## Fe9Al15O32 [C2]
hybrid DFT (HSE06) results
theoretical band gap: 1.8 eV

## Eu2PBr [R-3m]
hybrid DFT (HSE06) results
theoretical band gap: 0.6 eV

## KMg4Bi3 [P4/mmm]
hybrid DFT (HSE06) results
theoretical band gap: 0.8 eV

## K3(B12H12)Cl [R-3m]
hybrid DFT (HSE06) results
theoretical band gap: 6.5 eV

## LaFe2B2 [I4/mmm]
DFT (r2SCAN) results
theoretical band gap: 0.0 eV

## K2SrThS4 [P2/m]
r2SCAN+rVV10 results
theoretical band gap: 2.7 eV

## ordered ScSb0.5P0.5 [R-3m]
hybrid DFT (HSE06) results
theoretical band gap: 0.0 eV

## K3USn2Te6 [C2/m]
r2SCAN+rVV10 results
theoretical band gap: 0.4 eV

## ScHf3C2S2 [P3m1]
DFT (r2SCAN) results
theoretical band gap: 0.0 eV

## LaZnGeBr [R-3m]
hybrid DFT (HSE06) results
theoretical band gap: 0.8 eV

## Cu3B6O12·H2O [Fdd2]
hybrid DFT (HSE06) results
theoretical band gap: 3.9 eV

## FePd5Se [P4/mmm]
hybrid DFT (HSE06) results
theoretical band gap: 0.0 eV